## tetragonal rutile SnO<sub>2</sub>, complex formed by F incorporated on the O sublattice and Zn incorporated on the Sn sublattice (F<sub>O</sub>–Zn<sub>Sn</sub>), charge 0, spin 1/2, about Cs symmetry, nucleus: Sn with 6 O at 1.99 to 2.16 Å, 2.16 Å from the atom with the most spin
HSE06 results
remark: the isotropic part lacks core polarization
a<sub>iso</sub>(¹¹⁹Sn): 123 MHz
A<sub>dip</sub>(¹¹⁹Sn) (A∥ = A<sub>iso</sub> + 2A_dip): 6.40 MHz